At the optB88-vdW//rev-vdW-DF2 level, N(CH3)3 transfer from adsorbed AlH2(N(CH3)3) to the Al-terminated NiAl(100) surface (leaving adsorbed AlH2) (remark: this method puts whole depositions too far uphill) shows a reaction energy E_rxn, non-interacting separate adsorbates of 0.00 eV. According to rev-vdW-DF2, the band of the rock of CH3 bonded to two Al (mixed with the Si-O stretch of OH bonded to Al and Si; the higher in wavenumber of 2 such; one mode per cell) at the reacting site after the step O-SiMe3* + Al2Me6 → O-Al2Me5* + SiMe4 (earlier: SiMe3(NMe2) binds at O-H and loses NMe2 as HNMe2) on low-cristobalite SiO2(101) (single-silanol coverage: 4.9 nm⁻²) (1.6 nm² per periodic cell) (remark: not checked against measurements; the product may have lower forms) has an IR intensity per cell with the field normal to the surface of 0.3 km/mol.